Simulation summary

## ordered Cd₀.₅Zn₀.₅Te [P-4m2]
GLLB-SC results
average electron effective mass: 0.09 mₑ

## CsInTe2 [Ama2]
DFT-r2SCAN results
average electron effective mass: 0.78 mₑ

## double perovskite La₂MgGeO₆, -3% biaxial strain in (0001), no Poisson relaxation
TASK results
average electron effective mass: 1.30 mₑ

## CsBrF₆ [R-3m], -3% [0001] uniaxial strain
GLLB-SC results
remark: doubtful
average electron effective mass: 2.19 mₑ

## Cd3ZnS3Se [Amm2]
DFT-PBEsol results
average electron effective mass: 0.10 mₑ

## Xe [P6₃/mmc]
HSE06+D3 results
average electron effective mass: 0.45 mₑ

## scheelite-type WBaO₄ [I4₁/a], strained +4.5% in shear between [001] and [110]
DFT-PBEsol results
remark: doubtful
average electron effective mass: 1.62 mₑ

## InLuS₃ [Cmc2₁]
BLYP+D3(BJ) results
average electron effective mass: 0.67 mₑ

## NiLi2Mn2O6 [R3]
DFT-PBEsol results
remark: doubtful
average electron effective mass: 3.84 mₑ

## BeMgSi₂As₄ [I-4], (001) in-plane biaxial strain of -2%
DFT (LDA) results
remark: doubtful
average electron effective mass: 0.32 mₑ

## La₂Te₂S [R-3m], (0001) in-plane biaxial strain of +3%
TASK results
average electron effective mass: 0.88 mₑ

## scheelite-type WCaO₄, (100) in-plane biaxial strain of +1%
DFT-r2SCAN results
average electron effective mass: 3.28 mₑ

## rocksalt CsF
DFT-PBEsol results
average electron effective mass: 0.40 mₑ

## C₈H₁₀N₂O₆ [P1]
rVV10 results
remark: doubtful: the cell isn't fully relaxed
average electron effective mass: 4.95 mₑ

## AlCdSbS [R3m]
TASK results
average electron effective mass: 0.22 mₑ

## PbIn₂Cl₂Br₂ [C2/m], (001) in-plane biaxial strain of -2.4%
r2SCAN+rVV10 results
average electron effective mass: 0.57 mₑ